Simulation summary

When Ca2ZnP2 (calcium zinc phosphide) (Cmc21) is calculated with DFT (r2SCAN), the bulk elastic modulus is 59 GPa.
We ran r²SCAN+D4 on S2Ta3Te4 (C2/m) and found that its bulk elastic modulus is 31 GPa.
When CGa3N3Si (Pmn21) is calculated with r²SCAN+rVV10, the bulk elastic modulus is 208 GPa.
We ran DFT (r2SCAN) on AlCMo2 MAX phase and found that its bulk elastic modulus is 209 GPa.
When L21 AlCu2Hf is calculated with DFT (r2SCAN), the bulk elastic modulus is 149 GPa.
When Co4In13 intermetallic (C2/m) is calculated with DFT (r2SCAN), the bulk elastic modulus is 57 GPa.
We ran r²SCAN+rVV10 on Pt3Sb4Se2 (P31m) and found that its bulk elastic modulus is 68 GPa.
When ErPdPb intermetallic (P-62m) is calculated with DFT (r2SCAN), the bulk elastic modulus is 96 GPa.
When Zr2V3Ru (P63/mmc) is calculated with DFT (r2SCAN), the bulk elastic modulus is 162 GPa.
When CuGePTe (R3m) is calculated with r²SCAN+rVV10, the bulk elastic modulus is 70 GPa.
When Ca2Co3O8 (R-3m) is calculated with DFT (r2SCAN), the bulk elastic modulus is 148 GPa.
We ran r²SCAN+rVV10 on Pb15TiO17 (Pmm2) and found that its bulk elastic modulus is 39 GPa.
We ran DFT (LDA) on ZrBi intermetallic (Cmcm) and found that its bulk elastic modulus is 100 GPa.
When CaZnBi2 intermetallic (P4/nmm) is calculated with DFT (r2SCAN), the bulk elastic modulus is 39 GPa.
We ran r²SCAN+rVV10 on PdIn31Sb32 (palladium indium antimonide) (P-43m) and found that its bulk elastic modulus is 46 GPa.
We ran DFT (r2SCAN) on Pt15CuSi8 (I-4m2) and found that its bulk elastic modulus is 219 GPa.